First-principles data

* Y2LuScS6 [C2/m]: AK13 average electron effective mass 0.65 mₑ
* Fr2KScCl6 [Fm-3m]: SCAN (remark: doubtful) average electron effective mass 2.58 mₑ
* W3S2Se4 [P3m1], +1% uniaxial strain along [11-20]: HLE16 average electron effective mass 0.53 mₑ
* C2N4O4S3 [C2/c]: optB88-vdW average electron effective mass 3.76 mₑ
* C8H8OS2 [P-1], +1.5% biaxial strain in the (001) plane, other dimensions held: HISS average electron effective mass 4.12 mₑ
* Ca4Sn2S3O5 [Pm], +1% biaxial strain in (001), no Poisson relaxation: r²SCAN average electron effective mass 0.35 mₑ
* SrNiYTaO6 [F-43m]: PBEsol+U average electron effective mass 0.70 mₑ
* Cs2Ba2AsSb [P4mm]: r²SCAN average electron effective mass 0.30 mₑ